DFT results

According to rev-vdW-DF2, CH2CHCH2 adsorbed on Ir(211) precovered with 7.3 CO per nm² (1.09 nm² cell) (remark: this method missed its lab check on clean surfaces; the layer rearranges into a higher form than its reference, and a lower one may exist; the layer has a lower arrangement that the search missed) has a formation energy relative to CH4(g) and H2(g) of 1.61 eV and a change in E_ads with respect to the pristine surface (positive = less strongly bound) of 0.82 eV.